Simulation summary

| Compound | Space group | Method | Mean longitudinal optical phonon energy [meV] |
|---|---|---|---|
| trigonal Pd3As2S8 | P-3m1, trigonal | r²SCAN+rVV10 and r²SCAN | 28 |
| orthorhombic gallium aluminum nitride (GaAl3N4) | Pmn2_1, orthorhombic | DFT (r2SCAN) | 106 |
| KSmSe2 | R-3m | r²SCAN+rVV10 and r²SCAN | 25 |
| orthorhombic La4As2O3S6 | Iba2, orthorhombic | DFT (r2SCAN) | 41 |
| TeO3 | C2/m | r²SCAN+rVV10 and r²SCAN | 75 |
| vacancy-ordered double perovskite rubidium hexachloropalladate | - | r²SCAN+rVV10 and r²SCAN | 15 |
| rhombohedral cesium lutetium sulfide (CsLuS2) | R-3m, rhombohedral | r²SCAN+rVV10 and r²SCAN | 33 |
| γ-lithium beryllium silicate | - | DFT (r2SCAN) | 100 |
| monoclinic strontium calcium aluminum phosphide (Sr2CaAl2P4) | C2/m, monoclinic | DFT (r2SCAN) | 34 |
| trigonal GaAlSeS | P3m1, trigonal | r²SCAN+rVV10 and r²SCAN | 42 |
| orthorhombic silver bismuth oxide (Ag2BiO3) | Pnn2, orthorhombic | DFT (r2SCAN) | 37 |
| 15R-ZnS | R3m | DFT (r2SCAN) | 42 |
| hexagonal BaZnOTe | P6_3mc, hexagonal | r²SCAN+rVV10 and r²SCAN | 30 |
| wurtzite-derived Zn2PN3 | - | DFT (r2SCAN) | 83 |
| monoclinic bismuth gold oxide (BiAuO2) | P2_1/m, monoclinic | DFT (r2SCAN) | 31 |
| δ-lithium aluminum oxide | - | DFT (r2SCAN) | 94 |
| schafarzikite-type MgSb2O4 | - | DFT (r2SCAN) | 56 |
| AuAl5Te8 | P-42m | r²SCAN+rVV10 and r²SCAN | 28 |
| Ba3Se2S | P-3m1 | r²SCAN+rVV10 and r²SCAN | 25 |
| triclinic Ag2AsPS4 | P1, triclinic | r²SCAN+rVV10 and r²SCAN | 27 |
| monoclinic lanthanum zirconate | C2/m, monoclinic | DFT (r2SCAN) | 68 |
| rhombohedral calcium zirconium borate | R-3, rhombohedral | DFT (r2SCAN) | 74 |
| orthorhombic titanium oxydifluoride | C222_1, orthorhombic | r²SCAN+rVV10 and r²SCAN | 84 |
| orthorhombic potassium thioantimonate | - | r²SCAN+rVV10 and r²SCAN | 25 |